Simulation summary

According to DFT-PBE, the (100) surface plane of ordered Ge₀.₅Si₀.₅O₂ (space group Pmn2₁) (8.4 Å thick layer) has an electron affinity (EA) of 5.7 eV.

According to DFT-r2SCAN, the (11-20) surface of InScZnO4 (space group R3m) (6.8 Å film) has an electron affinity (EA) of 3.3 eV.

According to DFT-PBEsol, a sheet of In2Sb2TeSe5 (remark: doubtful) has an electron affinity (EA) of 5.1 eV.

According to DFT-HSE06, the (11-20) surface plane of TlAlPAs (space group P3m1) (6.2 Å thick layer) has an electron affinity (EA) of 4.5 eV.

At the DFT-HSE06 level, the (010) surface plane of Sn₂SiGe₃ (space group Cm) (H-terminated 6.4 Å slab) shows an electron affinity (EA) of 3.2 eV.

According to DFT (LDA), the (11-20) surface plane of R8 elemental silicon (space group R-3) (H-terminated 11.8 Å slab) has an electron affinity (EA) of 4.1 eV.

According to revTPSS, the (0001) surface plane of beta-trigermanium tetranitride (7.8 Å thick layer) has an electron affinity (EA) of 5.1 eV.

According to DFT (LDA), Sb_P in a sheet of elemental phosphorus (P) (5.56% Sb-doped) (remark: doubtful) has an electron affinity (EA) of 4.8 eV.

According to HSEsol, the (11-20) surface plane of GeSi₂ (space group P3m1) (H-terminated 3.9 Å slab) has an electron affinity (EA) of 2.7 eV.

According to HSE06@PBE, a 2D slab of portlandite CaH₂O₂ (4 layers thick) has an electron affinity (EA) of 0.9 eV.

At the DFT-PBE level, the (0001) surface plane of ilmenite cadmium metastannate (15.0 Å thick layer) shows an electron affinity (EA) of 4.8 eV.

At the DFT-PBEsol level, the (100) surface plane of NaCuSe (space group P4/nmm) (10.1 Å thick layer) shows an electron affinity (EA) of 3.4 eV.

At the DFT-PBEsol level, the (11-20) surface of Si2GeSn (space group R3m) (6.1 Å film, hydrogen-capped) shows an electron affinity (EA) of 3.4 eV.

At the DFT-PBEsol level, the (110) surface plane of indium mononitride (InN) (space group F-43m) (3.5 Å thick layer) shows an electron affinity (EA) of 4.3 eV. When InN (P63mc) is measured, the electron affinity is 5.7 eV.

According to DFT-r2SCAN, the (11-20) surface plane of ordered Ga₀.₇₅Al₀.₂₅As (space group P3m1) (4.0 Å thick layer) has an electron affinity (EA) of 3.7 eV.

At the LAK level, a (10-10) film of MgTe (about 12 Å thick, with Se for the outermost Te) shows an electron affinity (EA) of 3.0 eV.